DFT results

formula & space group & case & method & hole mass in HSE06, in the lightest direction [mₑ] & hole mass in HSE06, in the heaviest direction [mₑ] & assured density-of-states mass of the holes in HSE06 [mₑ] & complexity factor of the holes in HSE06 & assured complexity factor of the holes in HSE06 & least vertical distance from the holes' band to the next, near its edge, in HSE06 [eV] \\
\hline
MgAg$_{2}$SiTe$_{4}$ & #82 & carriers: holes & HSE06 & 0.48 & 0.70 & 0.60 & 1.0 & 1.0 & 0.04 \\